Simulation summary

Task: estimate the r²SCAN+SOC result for IrTiCu₆ in P4/mmm.
Answer: DOS near EF (about ±0.2 eV) 0.854 states/eV per atom

Task: estimate the PBEsol result for MgZrIrIn in F-43m (+3% uniaxial strain along [110]).
Answer: elastic strain energy 6.706 meV per atom and uniaxial tensile stress (negative in compression) 4.152 GPa

Task: estimate the HSE06 result for LaLu₂Zn in P4mm (lattice parameters set to LaSc₂Zn values).
Answer: theoretical Eg 0.0 eV

Q: What does r²SCAN give for Ce₄Mn₄Si₃Ge in I4mm?
A: The atomic volume is 19 Å³ per atom.

Q: What does PET-OMat-S (machine-learned potential) give for TaPt₈ in I4/mmm (+0.8% uniaxial deformation along [100])?
A: The lowest ω_opt(Γ) (< 0 if imaginary) is 86.15 1/cm.

Task: estimate the rVV10+SOC result for NbWS₃Se in P3m1.
Answer: DOS near EF (about ±0.2 eV) 0.528 states/eV per atom

Task: estimate the N12 result for Ba₃Mg₃Sb₂AsH₃ in R3 (remark: doubtful).
Answer: average electron effective mass 0.30 m₀

Q: What does r²SCAN+D3(BJ) give for YAl₃O₆ in R3 (+2.25% uniaxial deformation along [0001])?
A: The elastic strain energy is 4.486 meV per atom and the uniaxial tensile stress (negative in compression) is 6.674 GPa.

Task: estimate the r²SCAN+D3(BJ)-ATM+SOC result for Cs₃Ag₃Sb₂ in R3̄m.
Answer: reciprocal of the direction-averaged inverse hole effective mass 0.812 m₀

Q: What does PBEsol give for SrW₂O₆ in C2/m (biaxially strained by -0.5% in the (001) plane)?
A: The elastic strain energy is 0.675 meV per atom and the average in-plane normal stress (+ tensile, − compressive) is -1.508 GPa.

Task: estimate the Stillinger-Weber (force field) result for ZnCd₂S₂Te in Cm.
Answer: energy relative to the composition-weighted average of Zn₃S₂Te and Cd₃S₂Te in their Imm2 forms 13.71 meV per atom

Task: estimate the HSE06 result for PbRuTeO6 in P312 (-2% biaxial strain in the (0001) plane).
Answer: (0001) out-of-plane strain 2.153 %

Q: What does r²SCAN+D3(BJ)-ATM give for Na₂CdSnO₄ in I4̄ (remark: doubtful: it includes the strain energy of another functional's geometry)?
A: The enthalpy of formation is -1.6 eV/atom.

Q: What does r²SCAN+SOC give for W₂Co₃Al in Cmmm (biaxially strained by -3.6% in the (001) plane)?
A: The DOS near EF (about ±0.2 eV) is 0.895 states/eV per atom, the elastic strain energy is 47.01 meV per atom and the average in-plane normal stress (+ tensile, − compressive) is -15.22 GPa.

Q: What does rMS-RPBEl give for BaSrAlGa₃O₈ in P3?
A: The enthalpy of formation is -2.3 eV/atom.

Task: estimate the optB88-vdW result for BaIn4GeSi2 in P4/mmm.
Answer: atomic volume 28 Å³ per atom